DFT results

trigonal Np2PH2Te (P-3m1) was studied in r2SCAN, where its E_f equals -1.06 eV atom⁻¹.
Within r2SCAN, HfTiPdCu (P4mm) is found to have an ε_2^inter(0.5 eV) of 16, an ε_2^inter(0.75 eV) of 36, an ε_2^inter(1 eV) of 47, an ε_2^inter(1.25 eV) of 44, an ε_2^inter(1.5 eV) of 25 and an ε_2^inter(2 eV) of 22.
Within HSE06, C12H9NO4 (P-1) is found to have a calculated band gap E_g of 3.85 eV.
Within r2SCAN, Ag4AuGa4 (I4/mmm) is found to have an atomic volume of 17.1 Å^3/atom.
monoclinic ThCN (C2/m) was studied in HSE06, where its calculated smallest direct band-gap energy E_g,dir equals 2.91 eV, its calculated fundamental gap including spin–orbit effects equals 2.30 eV and its calculated E_g^dir (with SOC) equals 2.91 eV.
Within r²SCAN+rVV10 shifted to the HSE06 gap, monoclinic C4H9ClN2 (C2/c) is found to have a refractive index at 589 nm for light polarized along b of 1.65, a refractive index at 589 nm for light polarized almost perpendicular to the bc plane of 1.66 and a refractive index at 589 nm at 8° to the c axis of 1.70.
Within r2SCAN, trigonal CGSe (CuGaSe2) (P3m1) is found to have a copper electric field gradient (V_zz) of 5.60 ×10²¹ V/m², an EFG asymmetry parameter η at the Cu site of 0.00, an absolute value of eQV_zz/h at the copper nucleus of 29.8 MHz, a highest NQR transition frequency for Cu of 14.9 MHz, a gallium electric field gradient (V_zz) of -6.91 ×10²¹ V/m² and an EFG asymmetry parameter η at the Ga site of 0.00.
Ba3MnTi2O9 (P-3m1) was studied in r²SCAN+U, where its average volume of barium atoms by Bader partitioning equals 19.8 Å³, its average volume of manganese atoms by Bader partitioning equals 6.9 Å³, its average volume of titanium atoms by Bader partitioning equals 7.0 Å³ and its average volume of oxygen atoms by Bader partitioning equals 11.9 Å³.
LaCl2F (C2/c) was studied in r2SCAN, where its absolute value of eQV_zz/h at the chlorine nucleus equals 10.6 MHz, its highest NQR transition frequency for Cl equals 5.58 MHz, its fluorine electric field gradient (V_zz) equals 4.40 ×10²¹ V/m² and its EFG asymmetry parameter η at the F site equals 0.36.
Within r2SCAN, La4GaAl (C2/m) is found to have a resistivity × MFP, worst axis of 41.5 ×10⁻¹⁶ Ω m².
TaVCo (Imma) was studied in r2SCAN, where its ⟨μ_spin(Co)⟩ including induced moments equals 0.85 Bohr magnetons.
Within r2SCAN, NiRh2Pt5 (Fmmm) is found to have an average Ni Bader charge of 0.51 e, an average Rh Bader charge of 0.23 e and an average Pt Bader charge of -0.19 e.
monoclinic AgFe2Cl6 (C2) was studied in r²SCAN+U+rVV10 shifted to the HSE06 gap, where its calculated offset of the absorption onset above the band gap equals 0.37 eV, its threshold energy for direct absorption of 10 per micrometer equals 2.44 eV, its α_direct at λ = 589 nm equals 1.7 per μm and its maximum theoretical PV efficiency for a 0.5-micrometer-thick absorber (direct absorption only) equals 16.3 %.
Within r2SCAN, monoclinic Ti2Ta4C3Sb3 (C2/c) is found to have a free-carrier plasma frequency of 3.84 eV, a root-mean-square Fermi velocity of 5.89 ×10⁵ m/s, a ρ_0λ product of 20.6 ×10⁻¹⁶ Ω m², a minimum plasma frequency of 3.70 eV, a maximum Drude plasma frequency of 4.10 eV and a ρλ along the most favorable axis of 18.6 ×10⁻¹⁶ Ω m².
Within r²SCAN+rVV10, triclinic C6H9ClN4O5 (P-1) is found to have a minimum hydrogen–oxygen bond distance d_min of 0.97 Å, a minimum hydrogen–nitrogen bond distance d_min of 1.01 Å, a minimum carbon–hydrogen bond distance d_min of 1.08 Å, a minimum carbon–nitrogen bond distance d_min of 1.33 Å, a distance between nearest carbon atoms of 1.39 Å and a minimum oxygen–chlorine bond distance d_min of 1.44 Å.
Within r2SCAN, Ag2MoI4O14 (C2/c) is found to have a hole effective mass along b of 3.7 m_0, a hole effective mass along the a axis of 3.9 m_0 and a m_h* (⊥ ab plane) of 20 m_0.
hexagonal CaMoB4 (P6/mmm) was studied in r2SCAN, where its real part of the relative permittivity at 633 nm equals 1.8 and its imaginary relative permittivity (2nk) at 633 nm equals 13.
cubic Y4MgIr (F-43m) was studied in r2SCAN (remark: metallic, and in good metals electrons carry most of the heat), where its B/G equals 2.52, its longitudinal speed of sound equals 3.91 km/s, its transverse elastic wave velocity v_t equals 1.99 km/s, its v_m equals 2.23 km/s, its characteristic Debye temperature Θ equals 221 K and its minimal lattice thermal conductivity (k_min) equals 0.48 W/(m K).
hexagonal CaYRh4Sn2 (P-6m2) was studied in r2SCAN, where its E_f equals -0.66 eV atom⁻¹.
Within r2SCAN, Au4ZnIn2Sn3 (P3m1) is found to have a minimum gold–indium bond distance d_min of 2.68 Å, a minimum gold–zinc bond distance d_min of 2.72 Å and a minimum gold–tin bond distance d_min of 2.76 Å.
Within r2SCAN, monoclinic Y4FeAu (C2/c) is found to have an iron electric field gradient (V_zz) of -2.83 ×10²¹ V/m² and an EFG asymmetry parameter η at the Fe site of 0.46.
Within r²SCAN+rVV10, orthorhombic Ca(NH3BH3)2(BH4)2 (Aea2) is found to have an in-plane electron mass of 0.86 m_0, an electron effective mass m_n* (density of states) of 2.5 m_0, a 300 K effective density of conduction-band states N_C of 9.9e+19 cm^-3, a splitting between the lowest and second-lowest conduction bands of 0.00 eV, a hole mass of 3.6 m_0 and a m_h* (∥ layers) of 3.2 m_0.
Within r2SCAN, Au4Be3 (I4/mmm) is found to have a ratio of absorption cross-section to particle volume for a small sphere suspended in water at wavelengths of 400 to 700 nm of 22 μm²/μm³ and a ratio of absorption cross-section to particle volume for a small sphere suspended in water at wavelengths of 700 to 1350 nm of 2.7 μm²/μm³.
tetragonal HfTiFe2 (P4/mmm) was studied in r2SCAN, where its electronic density of states at the Fermi level N(E_F) equals 0.17 per eV per atom.
triclinic Ni3RhPd (P-1) was studied in r2SCAN, where its total magnetic moment per atom equals 0.76 μB per atom.
tetragonal Sc4RuRh (P4/mmm) was studied in r2SCAN, where its atomic volume equals 19.9 Å^3/atom.
Within r²SCAN+rVV10, orthorhombic Ca5Sb4 (Cmce) is found to have a number of 5s electrons per antimony atom in filled states of 1.8, an E_F-referenced center of mass of the occupied Sb 5s partial DOS of -8.95 eV, a number of 5p electrons per antimony atom in filled states of 4.7 and an E_F-referenced center of mass of the occupied Sb 5p partial DOS of -2.10 eV.
Within r2SCAN, orthorhombic Y2IrSb (Amm2) is found to have a resistivity × MFP, worst axis of 209 ×10⁻¹⁶ Ω m².
Within r2SCAN, hexagonal Y3Mg3Pd2Pt (P-62m) is found to have an atomic volume of 21.6 Å^3/atom.
Within r2SCAN, orthorhombic RuAsP (Pmn21) is found to have a first-order pressure coefficient of the electronic gap of 3.7 meV/GPa, a calculated bandgap volume deformation potential α_V of -0.66 eV, a calculated direct band gap deformation potential ∂E_g,dir/∂ln V of -1.34 eV and a bulk modulus under hydrostatic loading of 177 GPa.
Within r2SCAN, IrAl3 (Cmcm) is found to have a real part of the relative permittivity at 633 nm of 12 and an imaginary relative permittivity (2nk) at 633 nm of 25.
Within r²SCAN+rVV10, NaPb2CeS4 (P2/m) is found to have an average electron effective mass of 4.50 m_0.